Within DFT (r2SCAN), AlCNb2 MAX phase (at p = 6 GPa) is found to have a ρab (phonon-limited, 300 K) of 10.14 μΩ·cm, a phonon-limited electrical resistivity ρc at 300 K of 54.82 μΩ·cm, an electron-phonon interaction constant lambda of 0.317 and a 300 K electron mean free path of 10.23 nm. When AlCNb2 (P63/mmc) at ambient pressure is measured, the resistivity is 29 μΩ cm (300 K).

AgRh2Ru [P3m1] (lattice parameters set to RuAgCu2 values) was studied in DFT-PBEsol, where its ρab (phonon-limited, 300 K) equals 11.24 μΩ·cm, its phonon-limited electrical resistivity ρc at 300 K equals 20.90 μΩ·cm, its electron-phonon interaction constant lambda equals 0.419 and its 300 K electron mean free path equals 5.265 nm.